Calculated properties

- Ti3Mn2Rh [P4/mmm], (110) surface: r2SCAN meta-GGA surface energy σ 2.13 J m⁻²
- half-Heusler ScPdBi (100) surface [F-43m]: r2SCAN+rVV10 surface energy σ 1.30 J m⁻²
- Sc4Bi3Te (201) surface [Cmmm]: DFT (PBEsol) surface energy σ 0.50 J m⁻²
- Hf3S2 [I4/mmm], (001) surface: r2SCAN+D4 surface energy σ 0.27 J m⁻²
- Na2Hf3Te6 (131) surface [C2/m]: r2SCAN+rVV10 surface energy σ 0.47 J m⁻²
- Ca11Fe2N10 [Cm], (011) surface: r2SCAN meta-GGA (remark: may be polar) surface energy σ 0.87 J m⁻²
- Ba3Sr4O7 (105) surface [Immm]: r2SCAN meta-GGA surface energy σ 0.57 J m⁻²
- B2 TmIr (211) surface: r2SCAN meta-GGA surface energy σ 1.87 J m⁻²
- SrGa4O7 (100) surface [C2/c]: r2SCAN meta-GGA surface energy σ 1.36 J m⁻²
- Ag4Cu4Al8OTe15 (2-10) surface [P1]: r2SCAN meta-GGA surface energy σ 0.32 J m⁻²
- Rb2SbBr5 [I4mm], (312) surface: r2SCAN+rVV10 surface energy σ 0.18 J m⁻²
- YPd2Cu2Ag (103) surface [Imm2]: r2SCAN meta-GGA surface energy σ 1.58 J m⁻²
- Sr2Cr2F10·H2O [Cmce], (111) surface: r2SCAN+U surface energy σ 0.63 J m⁻²
- Cr3Ir7 (111) surface [C2/m]: r2SCAN meta-GGA surface energy σ 2.97 J m⁻²
- Cd3V2O8 (001) surface [P2_1]: r2SCAN meta-GGA surface energy σ 0.76 J m⁻²
- Bi3AsSe3 (001) surface [P2_1/m]: r2SCAN meta-GGA surface energy σ 0.11 J m⁻²
- Sc7V9O24 (-311) surface [P1]: r2SCAN+U+rVV10 (remark: may be polar) surface energy σ 1.36 J m⁻²
- CdNi4O8 (01-12) surface [R-3m]: r2SCAN meta-GGA surface energy σ 0.94 J m⁻²
- Sn3SbSe6 (10-1) surface [P2_1/m]: r2SCAN+rVV10 (remark: perhaps lowered by a distortion) surface energy σ 0.21 J m⁻²
- CaTi2O5 (130) surface [Pbam]: r2SCAN meta-GGA surface energy σ 1.15 J m⁻²
- ordered Hf2.5Zr0.5N2 (100) surface [C2/m]: r2SCAN meta-GGA surface energy σ 1.76 J m⁻²
- FeNi9Ga2 (112) surface [P4/mmm]: r2SCAN meta-GGA surface energy σ 2.15 J m⁻²
- Mn4FeGe (131) surface [Cmmm]: r2SCAN meta-GGA surface energy σ 1.65 J m⁻²
- Ni2HfSb [P63/mmc], (20-23) surface, no spin: r2SCAN+rVV10 surface energy σ 2.04 J m⁻²